HfTaPd10 (space group C2/m); PET-MAD-S 1.6 (machine-learned potential); volume per atom 15 Å^3/atom